Simulation summary

NaNbO2 in P63/mmc / r2SCANh (remark: without LO-TO splitting) / ω_max(Γ): 712 cm-1
monoclinic sodium indium tungstate in P2/c, #13 / r²SCAN (remark: without LO-TO splitting) / ω_max(Γ): 991 cm-1
monoclinic dibismuth trimolybdenum dodecaoxide in P21/c, #14 / HSE (remark: without LO-TO splitting) / ω_max(Γ): 1029 cm-1
monoclinic YHfF7 in P21, #4 / r2SCAN0 (remark: without LO-TO splitting) / ω_max(Γ): 659 cm-1
triclinic Tl2Te3O7 in P-1, #2 / r2SCANh (remark: without LO-TO splitting) / ω_max(Γ): 785 cm-1
trigonal GdTiSbO6 in P312, #149 / r2SCAN+U (remark: without LO-TO splitting) / ω_max(Γ): 687 cm-1
scandium aluminate perovskite / r²SCAN (remark: without LO-TO splitting) / ω_max(Γ): 728 cm-1
orthorhombic lithium thiogallate / r²SCAN (remark: without LO-TO splitting) / ω_max(Γ): 401 cm-1
tetragonal AgCdAlTe3 in I-42d, #122 / r²SCAN (remark: without LO-TO splitting) / ω_max(Γ): 318 cm-1
monoclinic Mn2VO5 in C2/c, #15 / r2SCAN+U (remark: without LO-TO splitting) / ω_max(Γ): 882 cm-1
YBiO4 in P21/c / r2SCANh (remark: without LO-TO splitting) / ω_max(Γ): 698 cm-1
Nd2O2Se in P-3m1 / r²SCAN (remark: without LO-TO splitting) / ω_max(Γ): 426 cm-1
rhombohedral aluminum arsenite in R-3, #148 / r2SCAN0 (remark: without LO-TO splitting) / ω_max(Γ): 853 cm-1
rhombohedral sodium hexahydroxogermanate in R-3, #148 / r2SCAN+rVV10 (remark: without LO-TO splitting) / ω_max(Γ): 3652 cm-1
NaTlS2 in Pna21 / r2SCANh (remark: without LO-TO splitting) / ω_max(Γ): 310 cm-1
Ca2SnO4 in Pbam / r2SCANh (remark: without LO-TO splitting) / ω_max(Γ): 638 cm-1
orthorhombic MgInCrS4 in Imma, #74 / r²SCAN (remark: without LO-TO splitting) / ω_max(Γ): 377 cm-1
zinc metagermanate ilmenite / r²SCAN (remark: without LO-TO splitting) / ω_max(Γ): 702 cm-1
YAM (YAM) / r²SCAN (remark: without LO-TO splitting) / ω_max(Γ): 901 cm-1
monoclinic potassium ditungstate in P21/c, #14 / r2SCANh (remark: without LO-TO splitting) / ω_max(Γ): 937 cm-1
rhombohedral CaHf(BO3)2 in R-3, #148 / PBE0 (remark: without LO-TO splitting) / ω_max(Γ): 1268 cm-1
monoclinic gallium metaphosphate in Cc, #9 / r²SCAN (remark: without LO-TO splitting) / ω_max(Γ): 1341 cm-1
triclinic LaNbO3(TeO3) in P-1, #2 / HSE (remark: without LO-TO splitting) / ω_max(Γ): 923 cm-1
Ca4Al6O13 in I-43m / r²SCAN (remark: without LO-TO splitting) / ω_max(Γ): 868 cm-1